Calculated properties

PBEsol predicts that the solute Sn on the (110) surface of Mo [Im-3m, cubic] (substitutional Sn on a top-layer Mo site at the step foot of unreconstructed vicinal (5 4 -1), 11.5 Å wide terraces, one Sn every 8.1 Å along the [1-11] step direction) (remark: converged only to about 0.04 eV) has a work function minus that of the bare surface of 0.01 eV.

PBEsol predicts that the solute Pb on the (100) surface of Cu [Fm-3m, cubic] (surface: vicinal (9 -1 1), unreconstructed, step direction: [011], terrace width: 11.4 Å, line density: 1 Pb per 7.6 Å of step, site: terrace center, top layer, substituting Cu) (remark: converged only to about 0.04 eV) has a work function minus that of the bare surface of -0.09 eV.

PBEsol gives adsorbed atomic C on the (0001) surface of Ru [P63/mmc, hexagonal] (C adsorption at the close-packed B ledge (triangular riser), binding to 1 Ru in its edge row, 2 at its foot and 1 in the terrace, line density 1/(8.1 Å), unreconstructed (01-19) vicinal face, terraces of mean width 10.5 Å bounded alternately by A and B ledges) (remark: converged only to about 0.04 eV) a work function minus that of the bare surface of 0.06 eV.